First-principles data

Q: What does MACE-MPA-0 (machine-learned potential) give for BaBePH (space group P3m1, #156)?
A: The lowest optical phonon at the zone centre (negative if imaginary) is 158.8 cm⁻¹.

Q: What does HLE16 give for Ag2Zn2AlGaTe6 (space group P1, #1)?
A: The calculated smallest direct gap is 0.898 eV.

Task: estimate the MACE-MPA-0 (machine-learned potential) result for TaPdCu (space group P-6m2).
Answer: bulk modulus 191 GPa

Q: What does HSE06 give for Al5P4As (space group R3m, #160) (constrained to the Ga5P4As lattice)?
A: The calculated band gap is 2.0 eV.

Q: What does HSE06 give for CaZrTi2O7 (space group C2, #5)?
A: The calculated band gap is 5.4 eV.

Q: What does HSE06 give for orthorhombic CsPbBr3 (space group Pnma)?
A: The calculated smallest direct gap is 3.869 eV.

Q: What does vdW-DF3-opt2 give for CdZn2Se3 (space group Imm2, #44)?
A: The volume is 25 Å³ per atom.

Q: What does r2SCAN give for Y2CuAu (space group Fm-3m, #225) (constrained to the Y2CuGa lattice)?
A: The density of states within about 0.2 eV of the Fermi level is 0.525 states/eV per atom and the mean Fermi velocity is 4.950 10⁵ m/s.